Computed values

1. Hg3SSeTe [P3m1], using the Cd3SSeTe cell parameters: SevenNet-0 (machine-learned potential) shear modulus (Hill average) 7.31 GPa, Young's modulus (Hill average) 20.80 GPa, elastic constant C11 55.76 GPa, elastic constant C12 38.22 GPa, elastic constant C13 37.91 GPa, elastic constant C33 67.44 GPa
2. Cs2SiBrI5 [I4mm]: PET-OMAD-S (machine-learned potential) shear modulus (Hill average) 6.09 GPa, Young's modulus (Hill average) 15.31 GPa, elastic constant C11 20.38 GPa, elastic constant C12 3.42 GPa, elastic constant C13 7.67 GPa, elastic constant C33 16.24 GPa
3. LuVHg [I4mm]: PET-OMat-S (machine-learned potential) (remark: not the ground state) shear modulus (Hill average) 24.03 GPa, Young's modulus (Hill average) 64.97 GPa, elastic constant C11 87.45 GPa, elastic constant C12 58.94 GPa, elastic constant C13 69.30 GPa, elastic constant C33 90.90 GPa
4. BaSr2Ti3O9 [P-3m1]: DFT (PBE) shear modulus (Hill average) 107.1 GPa, Young's modulus (Hill average) 265.0 GPa, elastic constant C11 315.0 GPa, elastic constant C12 96.90 GPa, elastic constant C13 92.28 GPa
5. RhAg4 [I4/m]: SevenNet-0 (machine-learned potential) shear modulus (Hill average) 21.82 GPa, Young's modulus (Hill average) 61.15 GPa, elastic constant C11 129.3 GPa, elastic constant C12 86.24 GPa, elastic constant C13 95.66 GPa, elastic constant C33 114.1 GPa
6. Ga2Al2Sb3As [Cm]: SevenNet-0 (machine-learned potential) shear modulus (Hill average) 18.67 GPa, Young's modulus (Hill average) 49.60 GPa, Poisson's ratio (Hill average) 0.328, Vickers hardness (empirical estimate) 2.819 GPa, longitudinal speed of sound in a polycrystal 3.965 km/s, transverse speed of sound in a polycrystal 2.004 km/s
7. MgTaO3 [Pm-3m]: SevenNet-0 (machine-learned potential) shear modulus (Hill average) 32.85 GPa, Young's modulus (Hill average) 93.39 GPa, elastic constant C11 359.6 GPa, elastic constant C12 117.4 GPa, elastic constant C44 7.85 GPa, Poisson's ratio (Hill average) 0.421
8. MnCo2NiB4 [Pm]: MACE-MPA-0 (machine-learned potential) shear modulus (Hill average) 124.3 GPa, Young's modulus (Hill average) 317.5 GPa, Poisson's ratio (Hill average) 0.277, longitudinal speed of sound in a polycrystal 7.473 km/s, transverse speed of sound in a polycrystal 4.148 km/s, elastic Debye temperature 690.8 K
9. PbNi3SnS2 [R-3m]: SevenNet-l3i5 (machine-learned potential) shear modulus (Hill average) 19.92 GPa, Young's modulus (Hill average) 53.69 GPa, elastic constant C11 99.05 GPa, elastic constant C12 55.38 GPa, elastic constant C13 49.80 GPa, elastic constant C33 55.97 GPa
10. Sn2GePb [P3m1]: PET-MAD-S 1.6 (machine-learned potential) shear modulus (Hill average) 19.42 GPa, Young's modulus (Hill average) 50.56 GPa, elastic constant C11 69.87 GPa, elastic constant C12 29.83 GPa, elastic constant C13 25.63 GPa, elastic constant C33 80.16 GPa
11. SbO2Br [P4/mmm]: MACE-MPA-0 (machine-learned potential) shear modulus (Hill average) 47.80 GPa, Young's modulus (Hill average) 118.5 GPa, elastic constant C11 291.0 GPa, elastic constant C12 1.35 GPa, elastic constant C13 11.03 GPa, elastic constant C33 113.6 GPa
12. Sr3HfTi2O9 [P-3m1]: MACE-MPA-0 (machine-learned potential) shear modulus (Hill average) 100.7 GPa, Young's modulus (Hill average) 251.6 GPa, elastic constant C11 303.2 GPa, elastic constant C12 102.1 GPa, elastic constant C13 103.2 GPa, elastic constant C33 281.7 GPa
13. HgZnSiS4 [I-4], using the HgZnSiSe4 cell parameters: DFT (PBE) shear modulus (Hill average) 18.48 GPa, Young's modulus (Hill average) 43.66 GPa, elastic constant C11 38.45 GPa, elastic constant C12 9.99 GPa, elastic constant C13 16.49 GPa
14. Cs2Ni3ZrF12 [R-3m]: PET-OMat-S (machine-learned potential) shear modulus (Hill average) 25.18 GPa, Young's modulus (Hill average) 63.34 GPa, elastic constant C11 85.07 GPa, elastic constant C12 31.88 GPa, elastic constant C13 23.40 GPa, elastic constant C33 68.33 GPa
15. Ga5AlAs3Sb3 [R3]: PET-OMat-S (machine-learned potential) shear modulus (Hill average) 29.77 GPa, Young's modulus (Hill average) 74.28 GPa, elastic constant C11 91.05 GPa, elastic constant C12 32.85 GPa, elastic constant C13 20.35 GPa, elastic constant C33 112.6 GPa
16. ordered GaP0.5As0.5 [P3m1], using the In2PAs cell parameters: DFT (PBE) (remark: doubtful) shear modulus (Hill average) 28.75 GPa, Young's modulus (Hill average) 56.16 GPa, elastic constant C11 57.63 GPa, elastic constant C12 0.51 GPa, elastic constant C13 -4.43 GPa, elastic constant C33 62.39 GPa